PBEsol on HSE06 geometries gives silver at the hafnium position in monoclinic HfO2 (P21/c, no. 14) (charge -2, spin 1/2, about C1 symmetry, nucleus: Hf with 7 O at 1.97 to 2.25 Å, 3.82 Å from the atom with the most spin) (remark: hardly checked against measurements for such a metal; the isotropic part lacks core polarization) a ¹⁷⁷Hf isotropic hyperfine parameter a_iso of 6.62 MHz and a ¹⁷⁷Hf dipolar HFC A_dip (A∥ = A_iso + 2A_dip) of 1.06 MHz.